First-principles data

| Crystal | Space group | System | Functional | Remark | Result |
|---|---|---|---|---|---|
| Ba4PtTi2O10 | Cmce | point defect Pt_Ba, 8f site at (0, 0.23, 0.1) | r2SCAN with HSE06 band edges | - | ZPL energy for hole capture by the -2 charge state 1.89 eV; relaxation energy for hole capture in charge state -2 0.73 eV; mean energy of the phonons coupled to hole capture by a centre of charge -2 52 meV; lower bound on the Huang–Rhys factor S for hole capture in charge state -2 14.1; classical activation barrier to radiationless hole capture at a centre of charge -2 0.46 eV; vertical emission energy for radiative hole capture by the -2 state 1.16 eV |
| (001)-oriented TiV2N surface | P4/nmm | TiN termination above V | r2SCAN | - | γ_surf 1.89 J m-2 |
| monoclinic ZrO2 | P21/c | Ca on Zr's site next to Mg on Zr's site | r2SCAN | the host may rearrange around Ca_Zr–Mg_Zr(0); the host may rearrange around Ca_Zr(0) | pairing energy (positive means attraction) for (Ca_Zr–Mg_Zr)⁰ from Ca_Zr⁰ + Mg_Zr⁰ 0.82 eV |
| La3MgAlS7 | P6_3 | point defect Mg_Al | r2SCAN with HSE06 band edges | further charges may be stable | trap level E_t − E_v (+1/−1) 0.51 eV; trap depth E_c − E_t (+1/−1) 2.86 eV |
| wurtzite BP | P63mc | S on P's site, in the growth that favours it most | r2SCAN with HSE06 band edges | further charges may be stable | formation energy in the +1 charge state with the Fermi level at the valence band maximum 0.64 eV |
| (100)-oriented Cs2AgCl3 surface | Pnma | Cs termination above Cl | r2SCAN+rVV10 | - | outward shift δz of outer Cs atoms with respect to mid-slab -0.23 Å |
| (10-1)-oriented Tm(OH)2Cl surface | P2_1/m | O termination above H | r2SCAN+rVV10 | - | γ_surf 0.65 J m-2 |
| alpha-BiTaO4 | - | point defect N_O, at (0.08, 0.1, 0.91) on a 8e lattice site | r2SCAN with HSE06 band edges | further charges may be stable | trap level E_t − E_v (+3/−1) 1.64 eV; trap depth E_c − E_t (+3/−1) 2.81 eV |